DFT results

A surface Ti atom (bonded to 5 N, and to O of the adsorbate; 0.1 Å below the adsorbate-free surface's top heavy atom; one of 4 alike) beside the adsorbed product of the step W(CO)6 → W(CO)5* + CO* on bare TiN (100) substrate (adsorbed at a surface density of 0.86 × 10¹⁴ per cm²) was studied in RPBE ΔSCF on r2SCAN+rVV10 geometries (remark: its lab check passed, but had no case like this; the program warned about the relaxation's electronic state; its calibration, in a metal, may not carry over; the product may have lower forms), where its core-level Ti 2p3/2 binding energy (from the Fermi level, calibrated to one measured line) equals 454.95 eV.

Within r2SCAN+rVV10//rev-vdW-DF2, the reaction HF* → F* + H* on Ru(0001) precovered with 11.8 F per nm² (1.02 nm² cell) (remark: not checked against measurements; an adsorbed state may be short-lived) is found to have a reaction energy (each species adsorbed separately) of 1.38 eV.

Within r2SCAN+rVV10, the reaction O-H* + O-VCl3* → (O)2VCl2* + HCl (later ligand exchange; following O-H* + VCl4 → O-VCl3* + HCl; the grafted V is bonded to one O and one OH of the surface) on amorphous SiO2 with 4.1 OH/nm² (1.45 nm² surface cell) (remark: this method missed its lab check on barriers; one patch of a glass that a learned potential made) is found to have an activation barrier of 0.87 eV and a reverse barrier (from the adsorbed products) of 0.44 eV.

interstitial oxygen in low-density amorphous InGaZnO4 (5.53 g/cm³) (average over sites) was studied in HSE (remark: a learned potential made the glass; not checked against measurements; it may sooner change its charge at some sites; a lower hop is often missed), where its lowest single-hop barrier (charge -2, the spare oxide ion moves on) equals 0.99 eV.

A Ga atom (neighbours O at 1.84, 1.86 and 1.86 Å; nearest metal Ga at 2.66 Å; 1.75 Å from the defect) with the most spin in its sphere at an O vacancy with one H 3.0 Å away (charge 0; as a hydroxyl; the missing O was bonded to 1 In and 2 Ga; the metals nearest to the vacant site are Ga at 1.4 Å, In at 1.7 Å, Ga at 1.7 Å, Ga at 3.3 Å and Ga at 3.4 Å) in amorphous In-Ga-Zn oxide (In:Ga:Zn = 1:4:1) was studied in LAK on r2SCAN geometries (remark: not checked against measurements; a learned potential made the glass; it may ionize in a larger cell; the isotropic part lacks core polarization), where its isotropic ⁶⁹Ga hyperfine coupling equals 1910 MHz, its principal ⁶⁹Ga hyperfine value (smallest in size) equals 1858 MHz, its principal ⁶⁹Ga hyperfine value (middle in size) equals 1860 MHz and its principal ⁶⁹Ga hyperfine value (largest in size) equals 2013 MHz.

Within RPBE on r2SCAN geometries, the recoil ejection of AlF from the surface of AlN(0001), with three F for every four top Al atoms (kick along the outward normal to the group AlF as a whole with ligands that it shared with its neighbours, which has 3 Al-N and 1 F-Al bonds to the surface and whose Al lies 1.81 Å below the highest atom, 1.00 nm² cell at 0 K) (remark: not checked against measurements) is found to have a frozen-atom removal energy (to take neutral AlF far away with every atom frozen) of 8.50 eV.

an O monomer on Cu(110) was studied in transition-state theory on PBEsol with r2SCAN+rVV10's prefactor (remark: the same calculation in r2SCAN+rVV10 missed its lab check on barriers), where its rate per path of hopping in the easiest direction (25 °C) equals 5.6e+09 s⁻¹, its rate per path of hopping in the easiest direction (100 °C) equals 1.9e+10 s⁻¹ and its rate per path of hopping in the easiest direction (250 °C) equals 7.5e+10 s⁻¹.

A Ga atom (bonded to 4 O; 3.31 Å from the defect) at interstitial H (charge -1; as H on metal; nearest metals In at 1.8 Å, Zn at 2.4 Å, Zn at 2.5 Å, In at 2.8 Å and Zn at 3.0 Å) in amorphous 2:1:3 indium-gallium-zinc oxide was studied in HSE06 on r2SCAN geometries (remark: such values missed their lab check; a learned potential made the glass; usually not the lowest form at this charge), where its quadrupole coupling C_Q of ⁷¹Ga equals -13.1 MHz.

the gas-phase ion-pair formation e⁻ + LaCl3(NMe3) → LaCl3⁻ + NMe3⁺ + e⁻ was studied in PBE0-D3(BJ)//ωB97X-D3(BJ) (remark: not checked against measurements), where its thermochemical threshold energy at 0 K equals 7.58 eV.

Within HSE, Rh substituting for Dy in Dy2O3 (Ia-3, cubic) (8a site, 6-fold coordinated by O, average neighbour distance 2.28 Å, with elemental reservoirs) (remark: a hybrid suits this metal reservoir poorly; the guest's 4f shell is frozen; not checked against measurements) is found to have a formation energy with Fermi level at valence band top (charge -2) of 15.52 eV, a formation energy with Fermi level at valence band top (charge -3) of 20.78 eV and a formation energy with Fermi level at valence band top (charge -4) of 26.17 eV.

Within ωB97M-V//r2SCAN+rVV10, the reaction ZrH2* + F* + H2(g) → ZrH3* + HF(g) at a top Zr atom (originally bonded to 6 F) on ZrF4(-111) in the β phase (1.80 nm² surface cell) (remark: not checked against measurements) is found to have a reaction energy of the ligand's uptake of 1.90 eV.

Within r2SCAN ΔSCF on r2SCAN+rVV10 geometries, a C atom (bonded to H and 2 C; one of 2 alike) of intact adsorbed thiophene on bare (-111) surface of monoclinic HfO2 (adsorbed at a surface density of 0.76 × 10¹⁴ per cm²) (remark: not checked against measurements) is found to have a core-level C 1s binding-energy shift (relative to C bonded to H and 2 C in gaseous thiophene) of -0.15 eV, an initial-state part of the C 1s shift (relative to C bonded to H and 2 C in gaseous thiophene) of 1.07 eV and a final-state (screening) part of the C 1s shift (relative to C bonded to H and 2 C in gaseous thiophene) of -1.22 eV.